Calculated properties

When the (001) surface plane of Sr₂PdO₃ (space group #71) (t_film = 6.4 Å) is calculated with GGA-PBE, the IP is 2.82 eV.